crystal & symmetry & case & functional & remark & result \\
\hline
GeGa2O4 & #40 & N_O (site 1 of 3), 1 of 24 replaced & r²SCAN0 & - & calculated gap between filled and empty levels 3.397 eV; net spin moment of the cell 1 μB; largest spin moment on one atom 0.690 μB \\
ordered Cd0.75Zn0.25S0.5Se0.5 & #35 & P_Se, 1 of 8 replaced & HSE06 hybrid DFT & doubtful: a missing or small moment may come from starting with too little spin, or none & calculated gap between filled and empty levels 0.000 eV \\
Si2GeSn & P1 & Sb substituting for Sn (next to 4 Si), 1 in 8 & r2SCAN meta-GGA & - & calculated gap between filled and empty levels 0.000 eV \\
PdYAs & #157 & Mg_As (next to 3 Pd and 6 Y), 1 of 9 replaced & MS-B86bl & - & calculated gap between filled and empty levels 0.000 eV \\
HgIn2S4 & Fd-3m & neutral S-on-Hg antisite, 28-atom cell & DFT (PBEsol) & - & calculated gap between filled and empty levels 0.000 eV \\
beta′-MoO3 & - & Zr_Mo (site 2 of 2), 1 of 8 replaced & MS1 & - & calculated gap between filled and empty levels 0.835 eV \\
rhombohedral double perovskite TaBiBa2O6 & - & W_Ba, 1 of 6 replaced & vdW-DF-cx & - & calculated gap between filled and empty levels 0.470 eV \\
ordered ScIn0.5Ga0.5O3 & #146 & neutral V_In, 40 atoms per supercell & mBJ & - & calculated gap between filled and empty levels 2.627 eV \\
Ga3In3P4As2 & #25 & neutral V_As (next to 2 Ga and 2 In), 24 atoms per supercell & DFT (PBEsol) & - & calculated gap between filled and empty levels 0.000 eV \\
Mg2AuGaSe4 & I-42m & neutral Ga vacancy, 32-atom cell & HSE06 hybrid DFT & - & calculated gap between filled and empty levels 0.000 eV; largest spin moment on one atom 0.274 μB \\
Ni5Ba6O15 & #155 & Au_Ni (site 2 of 3), 1 of 5 replaced & HSE06 hybrid DFT & - & calculated gap between filled and empty levels 1.655 eV; net spin moment of the cell 3 μB; largest spin moment on one atom 1.691 μB \\
ordered GeS0.5Te0.5 & #26 & Al_Ge (next to 1 S), 1 of 16 replaced & r²SCAN+rVV10 & - & calculated gap between filled and empty levels 0.000 eV \\